DFT results

At the r2SCAN+rVV10 level, the Pb3S4Sn(010) surface (space group P21/m) (8.3 Å film) shows an electron affinity (EA) of 3.2 eV. At the hybrid DFT (HSE06) level, the N6YZr5(010) surface (space group C2/m) (4.9 Å film) (remark: doubtful: it includes the strain energy of another functional's geometry) shows a surface energy of 3.2 J m⁻². At the r2SCAN+rVV10 level, an Al_Si center in copper metasilicate (space group Pmma) (8.33% Al) (remark: not the ground state) shows a total magnetic moment per cell of 11 Bohr magnetons and a largest on-site spin moment of 0.712 Bohr magnetons. According to HSE12, Bi2F2OSr2Ti2 (space group Fmmm) has a N(E) within ~0.4 eV of E_F of 0.241 states/eV per atom.